Calculated properties

crystal  space group  system  method  V/N [Å³/atom]
Ga2AlP3  P3m1  -  SevenNet-0 (machine-learned potential)  20.9
LiVSe2  R-3m  at 4 GPa  PET-OMat-S (machine-learned potential)  17.3
CoCuAl2  P2/m  -  PBEsol  12.5
CdHgSeTe  P3m1  -  PBE  33.2